Computed values

Formula & Space group & System & Theory & Result \\
\hline
AlAs & - & ε_[111] = +2.25%, uniaxial & PET-MAD-S 1.6 (machine-learned potential) & energy relative to the unstrained cell 4.480 meV/atom; uniaxial stress, positive in tension 2.773 GPa \\
3C-SiC & F-43m & +4.5% uniaxial strain along [111] & DFT-LDA & energy relative to the unstrained cell 32.26 meV/atom; uniaxial stress, positive in tension 22.67 GPa \\
AlB2N3 & I-4m2 & +0.5% biaxial strain in the (100) plane & DFT-LDA & energy relative to the unstrained cell 0.779 meV/atom; mean in-plane stress, positive in tension 3.994 GPa \\
antifluorite Li$_{2}$Se & - & (001) in-plane biaxial strain of +1% & SevenNet-0 (machine-learned potential) & energy relative to the unstrained cell 0.780 meV/atom; mean in-plane stress, positive in tension 0.666 GPa \\
berndtite (SnS$_{2}$) & P$\bar{3}$m1, No. 164 & (0001) in-plane biaxial strain of +0.5% & PET-OMat-S+D3(BJ) (machine-learned potential) & energy relative to the unstrained cell 0.502 meV/atom; mean in-plane stress, positive in tension 0.704 GPa \\
Al2PSb & P-4m2 & +1.2% uniaxial strain along [110] & DFT-LDA & energy relative to the unstrained cell 0.796 meV/atom; uniaxial stress, positive in tension 0.902 GPa \\
hexagonal Li$_{3}$P & - & (0001) in-plane biaxial strain of -1% & PET-OMat-S (machine-learned potential) & energy relative to the unstrained cell 1.131 meV/atom; mean in-plane stress, positive in tension -1.262 GPa \\
cubic BAs & F$\bar{4}$3m, No. 216 & +3.6% axial strain along [111] at fixed cross-section & PET-MAD-S 1.6 (machine-learned potential) & energy relative to the unstrained cell 16.35 meV/atom; uniaxial stress, positive in tension 10.29 GPa \\